First-principles data

low-density a-InGaZnO4 model with ρ = 5.53 g·cm⁻³, In atom (bonded to 5 O; 3.04 Å from the defect) at an O vacancy (charge 0; the missing O was bonded to 3 In and 1 Ga; nearest metals In at 2.2 Å, Ga at 2.2 Å, In at 2.4 Å, In at 2.8 Å and In at 3.0 Å); DFT-r2SCAN (remark: not checked against measurements; a learned potential made the glass; with the core hole its sign may differ); initial-state In 1s core-level shift (CLS) from the mean In binding energy in the defect-free film: -0.02 eV; In 1s binding energy shift without final-state effects, relative to the same atom in the absence of the defect: 0.26 eV